Calculations on a sheet of GeBi2Te4 (R3m) (1 layer) with HSE06 yield a theoretical band gap of 0.64 eV. As measured, bulk GeBi2Te4 (R-3m) has a band gap of 0.18 eV.